We ran r2SCAN+D3(BJ)-ATM on bismuth at the magnesium position (Bi_Mg) in chalcopyrite MgGeP2 (1 in 10) and found that its net spin magnetisation per cell is 0.931 μB and its maximum spin magnetic moment on a single atom is 0.167 μB. When monoclinic Zn2ZrTiSn2O10 in Cm, #8 is calculated with r2SCANh (remark: doubtful: it includes the strain energy of another functional's geometry), the ΔE_mix vs. Cm Zn2ZrTi3O10 and Cm Zn2ZrSn3O10 is 17.36 meV/atom. When cadmium at the copper position (Cd_Cu) in chalcopyrite CuInS2 (25% Cd) is calculated with DFT-r2SCAN, the a-axis lattice constant is 5.638 Å, the lattice parameter c is 11.38 Å, the avg. dopant–NN distance (4 neighbors) is 2.547 Å and the lattice volume change on a per-atom basis is 6.627 %. We ran DFT-PBEsol on the (001) surface of cubic SnF3 (tin fluoride) in Fm-3m, #225 (8.7 Å film) and found that its ionisation energy is 7.93 eV.